Calculated properties

At the optB88-vdW level, ZrCo3B2 (space group P6/mmm, no. 191) shows an electronic density of states near the Fermi level (within about 0.2 eV) of 0.527 states/eV per atom.